First-principles data

We ran r2SCAN+rVV10 on BaCaSi2N4 (P2_1/c) and found that its average volume per atom is 14 Å3/atom.
We ran RPA, on RPBE's structures on TiRh3Al2 (010) (Immm) and found that its adsorption energy of CO in the random phase approximation is -1.34 eV.
When Pb2TiO6 (Pbcn) is calculated with HSE06 hybrid DFT, the theoretical band gap is 2.1 eV.
When Ba3OTe2 (Pnma) is calculated with HSE06 hybrid DFT, the theoretical band gap is 2.6 eV.
We ran r2SCAN meta-GGA on Ba2Ca13Pt6In3 (C2/m) and found that its shear modulus is 18 GPa and its Young's modulus is 47 GPa.
When Zn3Sn3Sb6O16 (Pccm) is calculated with r2SCAN meta-GGA, the E_f is -1.5 eV atom⁻¹.
When KCuSe (P6_3/mmc) is calculated with r2SCAN meta-GGA, the E_f is -0.8 eV atom⁻¹.
We ran r2SCAN meta-GGA on AlSi4C4N (Cmc21) (anion: C) and found that its reaction energy for hydrolysis to CH4 is -2.37 eV per H₂O.